DFT results

Formula	Space group	Case	Functional	Result
Mo3TiN4	No. 187	-	PBE	near-Fermi-level density of states (DOS, window half-width ≈ 0.2 eV) 0.446 states/eV per atom
Pd4Y3	No. 148	at a pressure of 2 GPa	MEAM (force field)	atomic volume 19.9 A^3/atom
Mo2SeTe3	P3m1	-1.2% biaxial strain in the (0001) plane	LDA	theoretical band gap Eg 0.57 eV
Zn3SnO4	No. 8	-	PBEsol	electron band mass 0.61 mₑ